Calculated properties

Crystal, Space group, Case, Method, Remark, Result
amorphous 1:4:1 indium-gallium-zinc oxide, -, "H atom (neighbours Ga at 1.62 Å (which has 3 O), Zn at 1.76 Å (4 O); nearest O at 2.64 and 2.64 Å) at an O vacancy holding one H (charge +1; as H on metal; the missing O was bonded to 1 In, 2 Ga and 1 Zn; nearest metals Ga at 1.8 Å, Zn at 2.1 Å, Ga at 2.3 Å, In at 2.4 Å and Ga at 3.5 Å)", LAK on r2SCAN geometries, "such values missed their lab check, which had only other elements; a learned potential made the glass", ²H NMR quadrupolar coupling parameter C_Q 0.078 MHz; η_Q 0.28
"As monovacancy near the interface of HfO2-capped, Ga-terminated GaAs(001)", -, "interface 1 (HfO2 on the upper cation-terminated (001) face of GaAs), 4.7 Å into GaAs, bonded to 4 Ga", HSE06, one site in one model; one charge is only metastable; this method missed its lab check, "vertical transition level relative to the valence band maximum of GaAs, q = +2 → +1 0.41 eV; reorganization energy in the final charge state, q = +2 → +1 0.76 eV; mass-weighted structural difference between the equilibrium geometries in charge states +2 and +1 10.8 amu^½ Å"
amorphous In-Ga mixed oxide with a molar In-to-Ga ratio of 1:5, -, "O atom (bonded to 1 In and 2 Ga; 3.11 Å from the defect) at an O vacancy holding one H (charge -1; as H on metal; the missing O was bonded to 1 In and 2 Ga; nearest metals Ga at 1.6 Å, Ga at 2.0 Å, In at 2.2 Å, Ga at 3.3 Å and Ga at 3.3 Å)", HSE06 on r2SCAN geometries, "such values missed their lab check; a learned potential made the glass; metals trap two of the electrons, and in HSE06 such forms are almost never as stable as charge +1", ¹⁷O quadrupole coupling constant (C_Q) -5.46 MHz
MgZn7Se8, F-43m, "tin dopant on a magnesium site (SnMg), alloy with ordered site occupancies", DD-RSH-CAM, a further charge may be stable, most positive stable charge 2 e; lowest stable net charge 0.00 e
amorphous In-Ga-Zn oxide (In:Ga:Zn = 10:1:1), -, "O atom (bonded to 3 In and 1 Ga; 2.95 Å from the defect) at an O vacancy holding one H (charge +1; as H on metal; the missing O was bonded to 3 In and 1 Ga; nearest metals Ga at 1.8 Å, In at 2.2 Å, In at 2.5 Å, In at 2.8 Å and In at 3.6 Å)", r2SCAN, such values missed their lab check; a learned potential made the glass; the structure isn't a minimum in HSE06, ¹⁷O quadrupole coupling constant (C_Q) -2.73 MHz; η_Q 0.11
"near-interface V_S, amorphous Al2O3 on 1L MoS2", -, "distance to interface 1 = 1.5 Å, in 1L-MoS2", TASK, one site in one model; one charge is only metastable; a broken-symmetry spin state; the same calculation in HSE06 missed its lab check, trap level E_t(-1/-2) measured from E_V of the MoS2 monolayer 2.06 eV
CH3CHOH adsorbed on Cl-precovered Mo(110) with 8.9 Cl atoms per nm², -, 1.12 nm² surface supercell, rev-vdW-DF2, "the layer rearranges into a higher form than its reference, and a lower one may exist; an adsorbed state may be short-lived", shortest adsorbate-to-substrate C–Mo bond distance 2.28 Å; shortest adsorbate-to-substrate O–Mo bond distance 2.19 Å; d_max(C-H) within the adsorbate 1.11 Å; d_C–C of the adsorbed species 1.52 Å; C–O bond length in the adsorbate 1.48 Å; O–H bond length in the adsorbate 0.99 Å
wurtzite ZnO, -, "nitrogen dopant on an oxygen site next to a zinc vacancy (NO–VZn), total magnetic moment 2 μB for q = +1 and 1 μB for q = 0, metastable configuration at q = +1", r2SCAN, one charge is never the lowest (negative U), generalised configuration coordinate offset ΔQ between the +1 and 0 charge states 3.36 amu^½ Å; maximum displacement of any atom between the q = +1 and q = 0 geometries 0.20 Å
"Ti in fcc Al at the Σ = 11 symmetric tilt boundary, GB plane (332), rotation axis [1-10]", -, 1.12 nm² per solute atom, r2SCAN, only its sign was checked against measurements; may depend on the cell's size, "Rice-Wang change in work of separation per solute atom, solute left in its as-cleaved position (negative if embrittling) 0.55 eV; solute-induced change in work of separation, without solute migration to a more stable surface site 0.08 J/m²"
α-cristobalite SiO2(101) with 4.9 single silanols per nm², -, "reaction O-SnMe3* + H2O → O-SnMe2(OH)* + CH4 (co-reactant's ligand exchange; following O-H* + SnMe4 → O-SnMe3* + CH4; the grafted Sn is bonded to one O of the surface), 1.63 nm² cell", r2SCAN+rVV10, not checked against measurements, reactant E_ad (negative for exothermic adsorption) -0.79 eV; ΔE from infinitely separated reactants to infinitely separated products -0.93 eV; reaction energy from isolated reactants to adsorbed products (before desorption) -1.04 eV; ΔE for desorption of the volatile product 0.11 eV
amorphous In-Ga mixed oxide with a molar In-to-Ga ratio of 1:1, -, "O atom (bonded to 1 In and 2 Ga; 2.83 Å from the defect) at an O vacancy (charge +2; the missing O was bonded to 1 In and 2 Ga; nearest metals In at 2.4 Å, Ga at 2.9 Å, In at 3.3 Å, Ga at 3.4 Å and Ga at 3.5 Å)", HSE06 on r2SCAN geometries, such values missed their lab check; a learned potential made the glass; includes a lasting rearrangement of the glass, ¹⁷O quadrupole coupling constant (C_Q) 6.46 MHz
BAs, F-43m, "O_As at the B core of the 30° Shockley partial dislocation, Burgers vector 1/6⟨112⟩, line along ⟨110⟩, glide plane (111), core structure: glide set, with its core atoms paired along the line, one defect per 13.5 Å of line", HSE06 on r2SCAN geometries, not checked against measurements; an electronic state is unsure, "stable q (core site, E_F − E_V = E_g/2) 0.00 e; thermodynamically stable defect charge state in bulk, midgap Fermi level 0.00 e; charge transition level ε(+1/0) at the dislocation core, relative to the bulk VBM 0.65 eV; charge transition level ε(0/-1) at the dislocation core, relative to the bulk VBM 0.94 eV; Fermi level above the bulk VBM at which the defect in the bulk changes between charge states +1 and 0 0.44 eV; Fermi level above the bulk VBM at which the defect in the bulk changes between charge states 0 and -1 0.98 eV"
3C-SiC, F-43m, "P on Si's site next to interstitial H, 3C polytype, charge 0, C3v symmetry, atom: the defect's P, with 1 H and 4 C as neighbours", r2SCAN, "the defect has a further local mode, which wasn't calculated", "highest local vibrational mode (LVM) frequency with only this atom allowed to move 525 1/cm; middle principal Einstein frequency of the atom with the rest of the lattice held fixed 523 1/cm; ν̃_E (softest axis, all other atoms fixed) 391 1/cm"
"β-Ga2O3(010) slab in vacuum (10 cation layers, bulk space group C2/m)", -, "indices based on a 12.2 × 3.0 × 5.8 Å unit cell, Cl substituted for 2 O per 69 Å² on each face, 2 Cl per O removed", r2SCAN+rVV10, not checked against measurements, "mean Bader charge of the cations in cation layer 1, counted inward from the surface and averaged over the two faces 1.82 e; mean Bader charge of the cations in cation layer 2, counted inward from the surface and averaged over the two faces 1.92 e; mean Bader charge of the cations in cation layer 3, counted inward from the surface and averaged over the two faces 1.96 e; mean Bader charge of the cations in cation layer 4, counted inward from the surface and averaged over the two faces 1.95 e; mean Bader charge of the cations in cation layer 5, counted inward from the surface and averaged over the two faces 1.96 e"
RhF6·(CH3)2NNH2 adduct preceding gas-phase protolysis to Rh(CH3N(CH3)NH)F5 and HF, -, multiplicity = 4, PW6B95-D3(BJ)//ωB97X-D3(BJ), not checked against measurements, relative enthalpy ΔH at 298 K (isolated reactants taken as zero) -343.1 kJ mol⁻¹
amorphous 1:1:2 indium-gallium-zinc oxide, -, "O atom (bonded to 2 In and 1 Zn; 3.84 Å from the defect) at an O vacancy (charge +2; the missing O was bonded to 2 In and 2 Zn; nearest metals Zn at 2.3 Å, In at 2.3 Å, In at 2.3 Å, Zn at 2.8 Å and Zn at 3.2 Å)", LAK on r2SCAN geometries, such values missed their lab check; a learned potential made the glass, ¹⁷O quadrupole coupling constant (C_Q) 5.13 MHz
2H-AlN, -, "silicon dopant on an aluminum site next to a zinc dopant on an aluminum site (SiAl–ZnAl), charge 0, atom: N with 1 Si at 1.73 Å, 2 Al at 1.89 to 1.90 Å and 1 Zn at 2.08 Å, 1.7 Å from the defect", r2SCAN ΔSCF, such values missed their lab check, "N 1s core-level binding energy shift from the defect-free crystal 0.24 eV; N 1s BE shift due to initial-state effects, relative to the perfect lattice 0.35 eV; final-state contribution to the N 1s core-level shift relative to the perfect crystal -0.11 eV"
V-doped 3C-SiC (F-43m) with 3.12% of the Si sites substituted (1.5×10²¹ cm⁻³), -, "neutral dopant in a -42m configuration, repeated periodically, cell clamped at the dopant-free r2SCAN lattice, SO coupling ignored", TASK on r2SCAN geometries, "not checked against measurements; another form is close in energy, and other methods may prefer it", "calculated average majority-spin in-gap impurity band energy relative to the VBM 1.42 eV; calculated lower edge of the spin-up (majority) impurity band in the bandgap relative to E_V 1.33 eV; calculated in-gap IB maximum, E_max − E_v (majority spin) 1.49 eV; fractional occupation of the majority-spin impurity band in the band gap 100 %; degree of localisation on V of the majority-spin impurity band in the gap 82 %; contribution of the atoms neighboring V to the majority-spin in-gap impurity band 4 %"
N on O's site near the interface of amorphous HfO2 on amorphous In3GaZn2O8, -, "2.6 Å into the amorphous In3GaZn2O8 from interface 1, at a site bonded to 3 In + 1 Zn", r2SCAN, one site in one model; a metastable level in HSE06; the glass itself may hold the carrier; the same calculation in HSE06 missed its lab check, (0/-1) charge transition level above the VBM of amorphous In3GaZn2O8 0.55 eV
SrO, Fm-3m, "cleavage on the (110) plane, with a stepped cut in a cell of 5.16 × 7.30 Å", HSE06 on r2SCAN geometries, not checked against measurements, ideal work of separation to form two relaxed surfaces in the most favorable configuration found with r2SCAN 1.78 J/m²
reaction cyclo[CCHCHCHCH]* → CHCHCHCHC* on Si/Ti-terminated C54-TiSi2(131) (axes a < b < c), -, -, harmonic transition-state theory on RPBE//rev-vdW-DF2, -, "log10 k_fwd (s⁻¹) at 200 °C -4.0; log10 k_fwd (s⁻¹) at 300 °C -0.9; log10 k_fwd (s⁻¹) at 400 °C 1.3; log10 k_b(300 °C) in s⁻¹, backward reaction 4.4"
CuBr(110), -, "reaction Cu* + Br* + 2 NH3(g) → Cu vacancy + CuBr(NH3)2(g) at a top Cu atom (originally bonded to 3 Br), 1.78 nm² cell", ωB97M-V//r2SCAN+rVV10, "not checked against measurements; the whole slab distorted, so it may not be the real surface", overall reaction energy per removed atom 0.79 eV
the aqueous cleavage of the Sc-O bond of ScF2(H2O)-OSc(OH)2(H2O) (a cluster model of Sc2O3) by H2O2 (keeping its O-O bond), -, "3 further explicit waters, etchant at 1 mol/L, a path on which the metal first binds the new group", LC-ωPBE-D3(BJ)/SMD//B3LYP-D4, "this method missed its lab check; the change with temperature is unreliable; the metal has fewer neighbors than in many solids, so may react far more easily than its film; the metal may hold too few waters; ωB97M-V's barriers on metals are below measured ones; forms with a further bridge, which can be much lower, were left out", log10 of the reaction rate per bond in 1/s from the Eyring equation at 80 °C with 1 M etchant 6.2
Mo3Si, Pm-3n, "argon at an interstitial site (Ar_{i}), p(Ar) = 1 bar, compound formation neglected", r2SCAN+rVV10 on rescaled r2SCAN geometries, "not checked against measurements; the small cell strains the interstitial, raising its energy", common logarithm of the equilibrium Ar-to-host atom ratio in solid solution at 100 °C -193.4; common logarithm of the equilibrium Ar-to-host atom ratio in solid solution at 400 °C -110.4; common logarithm of the equilibrium Ar-to-host atom ratio in solid solution at 800 °C -71.9
"perovskite CaTiO3:Na,Ta (1 Na_Ca + 1 Ta_Ti per 8 f.u.)", -, "single stress-free SQS cell, P1", r2SCAN+rVV10, not checked against measurements, average distance from Ca to its bonded neighbors 2.462 Å; length of the shortest bond to any calcium atom 2.318 Å; effective coordination number (ECN) of calcium 7.7; largest deviation of Ca from its ideal lattice site 0.31 Å; average distance from Na to its bonded neighbors 2.513 Å; length of the shortest bond to any sodium atom 2.314 Å
reaction Rh(Cp)* → Rh(cyclo[CCHCHCHCH])* + H* on Al/Rh-terminated RhAl(110) precovered with 3.0 Cl per nm², -, 1.01 nm² surface supercell, optB88-vdW//rev-vdW-DF2, this method puts whole depositions too far uphill, energy of reaction with all species adsorbed separately 0.49 eV
amorphous In-Ga-Zn oxide (In:Ga:Zn = 1:1:4), -, "In atom (bonded to 5 O; to 6 O without the defect; 3.01 Å from the defect) at an O vacancy holding one H (charge +1; as H on metal; the missing O was bonded to 2 In and 2 Zn; nearest metals In at 1.9 Å, Zn at 2.0 Å, Zn at 2.2 Å, In at 3.0 Å and Ga at 3.0 Å)", HSE06 on r2SCAN geometries, "such values missed their lab check, which had only other elements; a learned potential made the glass", C_Q (e²qQ/h) of ¹¹⁵In 227 MHz
"atomic I on NbSi2(10-12), Si termination, precovered by 9.8 Si per nm²", -, 1.53 nm² surface supercell, RPBE//rev-vdW-DF2, the same calculation in rev-vdW-DF2 missed its lab check on clean surfaces, adsorption energy E_ads (negative = bound) -1.98 eV; adsorption energy relative to that on the clean surface (positive = destabilized) 0.27 eV
the aqueous equilibrium [Au(C2H5NO2)(OH)(H2O)2]²⁺ + C2H4NO2⁻ ⇌ [Au(C2H4NO2)2]⁺ + 3 H2O, -, "ligand, in any protonation state: glycinate", ωB97M-V/SMD//B3LYP-D4 with 12 explicit outer waters, this method missed its lab check; the method's mean absolute error on like measurements is 2.5 log units; a structure keeps a stray imaginary mode, log K for binding at 25 °C 16.1; ΔG°_rxn(25 °C) -91.9 kJ mol⁻¹
β-Si3N4(0001) surface with 6.0 NH2 groups and 6.0 NH groups per nm², -, "etch step (*N)2(*NH)TiF + HF(g) + H2O(g) → (*N)2TiF2···*NH2 + H2O(g) (HF adding across the Ti-N back bond (to *NH), with H2O as the proton's relay; Ti in place of the reacting Si atom), 1.50 nm² supercell", RPBE//r2SCAN+rVV10, not checked against measurements, "E_coads (both molecules before reaction, negative when bound) -0.68 eV"
a single W adatom at a close-packed step of V(110), -, -, RPBE, "the same calculation in r2SCAN+rVV10 missed its lab check on barriers; the adatom is metastable, as it's lower once it enters or rearranges the surface", "E_a for hopping on the upper terrace 0.319 eV; E_d for hopping along the lower side of the step edge 0.332 eV; step-descent barrier by hopping, from the upper step edge 1.850 eV; E_ES (hopping), descent saddle relative to terrace saddle 1.578 eV; exchange barrier for interlayer transport down the step, measured from the upper-edge site 0.065 eV; Ehrlich-Schwoebel (ES) barrier, exchange mechanism, as descent saddle minus terrace saddle -0.207 eV"
bare monoclinic HfO2(-111), -, "N atom (bonded to 2 C and Si) of intact adsorbed SiH(NMe2)3, coverage 0.76 per nm²", PBEsol ΔSCF on r2SCAN+rVV10 geometries, "its lab check passed, but had no case like this", "N 1s BE (vs. E_vac of the adsorbate-free surface, one-point calibration to experiment) 403.54 eV"